Calculated properties

WTiO5 in No. 38, (010) biaxial strain, ε = -3%
functional: r²SCAN
maximum distance from Ti to its first-shell neighbors: 2.000 Å
perpendicular strain ε_⊥ along the (010) normal: 1.615 %

SnTi2Ca2O8 in No. 12, under uniaxial strain of +1.5% in the [001] direction
functional: HSE06
maximum distance from Ti to its first-shell neighbors: 2.113 Å
mean ε_trans: -0.490 %

titanium dichloride in No. 42, (010) biaxial strain, ε = +0.5%
functional: HSE06+D3
maximum distance from Ti to its first-shell neighbors: 2.439 Å
perpendicular strain ε_⊥ along the (010) normal: -0.264 %

manganese hexafluorotitanate in No. 2, (010) biaxial strain, ε = -1%
functional: PBEsol
maximum distance from Ti to its first-shell neighbors: 1.876 Å
perpendicular strain ε_⊥ along the (010) normal: -0.398 %

ordered TiNiGe0.25Si0.75 in No. 6, under uniaxial strain of -0.5% in the [100] direction
functional: PBEsol
maximum distance from Ti to its first-shell neighbors: 3.220 Å
mean ε_trans: 0.137 %

IrTi2WO8 in No. 35, under uniaxial strain of -0.75% in the [001] direction
functional: r²SCAN
maximum distance from Ti to its first-shell neighbors: 2.055 Å
mean ε_trans: 0.247 %

Ti3Se4 in No. 12, under uniaxial strain of -0.75% in the [001] direction
functional: PBEsol
maximum distance from Ti to its first-shell neighbors: 2.703 Å
mean ε_trans: 0.385 %

Ti5CrMn6 in Immm, -3% uniaxial strain along [010]
functional: r²SCAN
maximum distance from Ti to its first-shell neighbors: 2.956 Å
mean ε_trans: 0.739 %